DFT results

Crystal & Case & Method & q$_{Bader}$(ads) [e] & Work-function difference between the surface with and without the adsorbate [eV] & Maximum harmonic vibrational wavenumber of the adsorbate [cm^-1] \\
\hline
NO adsorbed on the MeCp-precovered Ir(111) surface (1.9 MeCp/nm²) & 1.61 nm² cell & rev-vdW-DF2 & -0.66 & 0.17 & 1359 \\